{"formula": "B2H6 adsorbate on the clean (110) surface of molybdenum", "case": "coverage 0.89 per nm², reacted: split into B2H5 (on Mo) and H (on Mo), 2 B-H bonds opened", "xc": "RPBE", "remark": "the same calculation in r2SCAN+rVV10 missed its lab check", "reactive adsorption energy relative to the gas-phase molecule (negative = exothermic) [eV]": -2.55}
{"formula": "Al(N(CH3)2)2Cl adsorbed on Al-terminated γ-TiAl(110)", "xc": "rev-vdW-DF2", "ΔE_ZPE upon adsorption [eV]": 0.05, "net adsorbate charge (Bader partitioning of the electron density) [e]": -1.07, "work function shift on adsorption at 1 adsorbate per 1.37 nm² [eV]": -0.29, "upper end of the adsorbate's harmonic vibrational spectrum [1/cm]": 3010}
{"formula": "ruthenium (Ru)", "sg": "#194", "case": "diffusion of interstitial F, slowest diffusion direction, parallel to the (001) plane", "xc": "RPBE + harmonic transition-state theory on rescaled r2SCAN geometries and vibrations", "remark": "not checked against measurements; most of the impurity would be trapped at vacancies, so a measured diffusivity would be lower; reaching this path from the most stable site may cost more", "log10 diffusivity (m²/s, T = 100 °C)": -17.4, "log10 diffusivity (m²/s, T = 400 °C)": -12.5, "log10 diffusivity (m²/s, T = 800 °C)": -10.2, "Arrhenius activation energy Ea of diffusion at 400 °C [eV]": 0.81, "base-10 logarithm of the Arrhenius prefactor for diffusion in m²/s at 400 °C": -6.4}
{"formula": "Mo(N(CH3)2)2 adsorbed on Si-terminated Mo5Si3(110)", "xc": "rev-vdW-DF2", "net adsorbate charge (Bader partitioning of the electron density) [e]": 0.02, "work function shift on adsorption at 1 adsorbate per 1.01 nm² [eV]": -1.28, "upper end of the adsorbate's harmonic vibrational spectrum [1/cm]": 3023}
{"formula": "aqueous reaction H3PO4 + Sn(OH)3(OSi(OH)3) → Si(OH)3(OP(O)(OH)2) + Sn(OH)4", "case": "undissociated solutes at 1 mol L⁻¹ in pure water, no explicit solvent molecules", "xc": "PBE0-D3(BJ)/SMD//B3LYP-D4", "remark": "checked against only a few measurements", "ΔG of reaction (25 °C) [kJ/mol]": 1.2}
{"formula": "AlF3 + Zn(C2H5)2 → Al(C2H5)F2 + Zn(C2H5)F (gas-phase ligand exchange)", "xc": "ωB97X-D3(BJ)", "transition-state entropy at 298 K and 1 bar (relative to the separated reactants, singlet path) [J/(mol K)]": -169.7, "zero-point contribution to the transition-state enthalpy (relative to the separated reactants, singlet path) [kJ/mol]": 3.2}
{"formula": "reaction Me-amd* → CH3NC(CH3)NCH2* + H* on Al/Sc-terminated Al3Sc(111)", "case": "Me-amd: N,N'-dimethylacetamidinate", "xc": "RPBE//rev-vdW-DF2", "transition-state energy relative to the adsorbed reactant [eV]": 1.16}
{"formula": "indium gallium zinc oxide (ZnInGaO4)", "sg": "#160", "case": "Ti atom occupying an In lattice site (TiIn), modeled as ordered, charge state q = +1", "xc": "r²SCAN", "Ti displacement from the ideal lattice site [Å]": 0.08}
{"formula": "interstitial H in amorphous In-Ga-Zn oxide (In:Ga:Zn = 1:1:2)", "case": "mean over O sites bonded to 2 Ga + 2 Zn", "xc": "r²SCAN", "remark": "a learned potential made the glass; not checked against measurements", "ΔE relative to the O-site average, q = +1 [eV]": 0.24}
{"formula": "the aqueous cleavage of the B-O bond of BF2-OSi(OH)3 (a cluster model of borosilicate glass) by H3PO4", "case": "3 further explicit waters, etchant at 1 mol/L, associative path", "xc": "ωB97M-V/SMD//B3LYP-D4", "remark": "this method missed its lab check; the change with temperature is unreliable; rough, as its top isn't a saddle", "effective activation Gibbs energy at 80 °C (maximum rise above the lowest preceding minimum, reactants included) [kJ/mol]": 74.5, "log10 of the Eyring rate constant per bond (s⁻¹) at 80 °C and 1 M etchant": 1.9, "effective activation Gibbs energy at 160 °C (maximum rise above the lowest preceding minimum, reactants included) [kJ/mol]": 74.0, "log10 of the Eyring rate constant per bond (s⁻¹) at 160 °C and 1 M etchant": 4.0}
{"formula": "hydroxylated monoclinic HfO2(001), with 7.6 bridging OH per nm²", "case": "surface O atom (bonded to 2 Hf, and to Hf of the adsorbate; 0.2 Å below the adsorbate-free surface's top heavy atom) beside the adsorbed product of the step O-H* + HfCl4 → O-HfCl3* + HCl, coverage 0.95 per nm²", "xc": "HSE06 ΔSCF on r2SCAN+rVV10 geometries", "remark": "its lab check passed, but had no case like this; the product may have lower forms", "oxygen 1s ionisation energy referred to the adsorbate-free surface's vacuum level after calibration against a single measured line [eV]": 535.50, "O 1s relative binding energy (substrate line set to zero) [eV]": 0.19}
{"formula": "an isolated pair of neutral Ti and Pd atoms", "case": "lowest electronic state found, spin-unrestricted", "xc": "scalar-relativistic r2SCAN", "⟨S²⟩ at 1.2 Å": 2.04, "⟨S²⟩ at 1.3 Å": 2.01, "⟨S²⟩ at 1.4 Å": 2.01, "⟨S²⟩ at 1.5 Å": 2.01, "⟨S²⟩ at 1.6 Å": 2.01, "⟨S²⟩ at 1.8 Å": 2.02}
{"formula": "Si_Mo point defect in suspended monolayer 2H-MoTe2", "xc": "HSE", "remark": "such sites, shapes and spins missed their lab check", "nearest-neighbor distance of the Si atom (to Te) in the +2 charge state [Å]": 2.59, "Bader net charge on silicon in charge state +2 [e]": 0.54, "nearest-neighbor distance of the Si atom (to Te) in the +1 charge state [Å]": 2.57, "Bader net charge on silicon in charge state +1 [e]": 0.60, "nearest-neighbor distance of the Si atom (to Te) in the 0 charge state [Å]": 2.57, "Bader net charge on silicon in charge state 0 [e]": 0.58}
{"formula": "the reaction 7 CoSi(s) + Co(acac)3(g) → 4 Co2Si(s) + 3 SiO2(s) + 39/4 C(s) + 21/4 CH4(g)", "case": "acac: acetylacetonate", "xc": "RPBE//rev-vdW-DF2", "remark": "this method missed its lab check, putting depositions too far uphill", "electronic reaction energy ΔEr [eV]": -13.02, "ΔG_rxn (200 °C, each gas at 1 bar) [eV]": -15.33, "ΔG_rxn (300 °C, each gas at 1 bar) [eV]": -15.73, "ΔG_rxn (400 °C, each gas at 1 bar) [eV]": -16.12}
{"formula": "ScRhSi2", "sg": "Pnma", "case": "r2SCAN structure, axes b < a < c", "xc": "r²SCAN", "(ρ₀λ)_a, constant mean free path [×10⁻¹⁶ Ω m²]": 40.0, "b-axis ρ₀λ figure of merit in the constant-mean-free-path approximation [×10⁻¹⁶ Ω m²]": 22.4, "resistivity–mean free path product for transport along c, constant-λ approximation [×10⁻¹⁶ Ω m²]": 123, "ρ×λ figure of merit (constant mean free path, from the isotropic average of the conductivity tensor) [×10⁻¹⁶ Ω m²]": 38.6}
{"formula": "gaseous RuCp(allyl)", "case": "name: (allyl)(cyclopentadienyl)ruthenium", "xc": "B2GP-PLYP-D3(BJ)//ωB97X-D3(BJ)", "remark": "not checked against measurements", "vertical ionization energy [eV]": 7.07, "IE_ad [eV]": 6.70, "vertical electron affinity (VEA) [eV]": 0.39, "adiabatic electron affinity [eV]": 0.68, "vertical detachment energy of the anion [eV]": 1.09}
{"formula": "In(CH3)3/Ti(0001) (clean surface)", "case": "adsorbed as the whole molecule, 0.84 per square nanometre", "xc": "r2SCAN+rVV10", "remark": "partly dissociated, with a bond stretched by over 18%; may include a change of the slab's magnetic state; the slab's magnetism is unchecked; the slab's magnetism is probably much exaggerated; at best metastable, as a reacted form is lower in r2SCAN+rVV10", "adsorption-induced work function change [eV]": -0.23, "absolute net spin population of the adsorbate from Hirshfeld analysis [μ_B]": 0.23}
{"formula": "Hf(CH3O)4 + BH3 → HfH(CH3O)3 + BH2OCH3 (gas-phase ligand exchange)", "xc": "CCSD(T)//ωB97X-D3(BJ)", "remark": "not checked against measurements", "ΔHr(T = 298 K) [kJ/mol]": 9.9}
{"formula": "4H-SiC", "sg": "P63mc", "case": "interstitial Ru, in its lowest form at each charge", "xc": "HSE", "remark": "not checked against measurements", "lowest eigenvalue of the elastic dipole tensor in charge state -1, with the Fermi level at the VBM (positive for lattice expansion) [eV]": 22.2, "second-largest principal value of the elastic dipole tensor Pij at q = -1 with the Fermi level at the valence band edge (positive sign for expansion) [eV]": 24.3, "highest elastic dipole principal value for the defect with charge -1, Fermi level at the top of the valence band (expansion positive) [eV]": 31.5}
{"formula": "non-crystalline Ga2O3", "case": "O atom (bonded to 3 Ga; 2.43 Å from the defect) at an O vacancy holding two H (charge +2; as one H on metal and a hydroxyl; the missing O was bonded to 4 Ga; nearest metals Ga at 1.8 Å, Ga at 2.1 Å, Ga at 2.2 Å, Ga at 2.4 Å and Ga at 3.3 Å)", "xc": "r²SCAN", "remark": "not checked against measurements; a learned potential made the glass; without the cell's charged background, about 0.2 eV higher per unit of positive charge; with the core hole its sign may differ", "initial-state O 1s core-level binding energy shift relative to the O average in the defect-free film [eV]": 0.10, "initial-state contribution to the O 1s binding energy shift, referenced to the same atom with no defect present [eV]": 0.17}
{"formula": "Mo/Ru(2 ML)/Ir(111) (single adatom, pseudomorphic film)", "xc": "RPBE", "remark": "not checked against measurements; the added element's arrangement is assumed", "surface migration energy by the hopping mechanism, easiest direction [eV]": 0.534}
{"formula": "MFM capacitor at 0 V (ferroelectric: tetragonal P4mm PbTiO3 (001), both electrodes: Cu (001))", "case": "17 cation planes thick, ending in PbO, fcc Cu strained to fit the film, abrupt single-domain model", "xc": "r2SCAN+rVV10", "remark": "not checked against measurements; the electrode is strained by up to 8.7%; a band edge is near the Fermi level in r2SCAN+rVV10, so carriers may spill into the film", "out-of-plane electric field E_film (negative if opposed to the polarization P) [MV/cm]": -3.3}
{"formula": "pair of neutral Tc and Pd atoms in vacuum", "case": "lowest-energy electronic solution found, head-on encounter, energy as ECM", "xc": "scalar-relativistic PBE0", "remark": "not checked against measurements", "distance of closest approach r0 at E = 1 eV [Å]": 1.865, "distance of closest approach r0 at E = 3 eV [Å]": 1.779, "distance of closest approach r0 at E = 10 eV [Å]": 1.603, "distance of closest approach r0 at E = 30 eV [Å]": 1.380, "distance of closest approach r0 at E = 100 eV [Å]": 1.135, "distance of closest approach r0 at E = 300 eV [Å]": 0.914}
{"formula": "gas-phase ion-pair process e⁻ + TiCl(NH2) → TiCl⁺ + NH2⁻ + e⁻", "xc": "CCSD(T)//ωB97X-D3(BJ)", "remark": "not checked against measurements", "thermodynamic threshold (T = 0 K) [eV]": 10.48}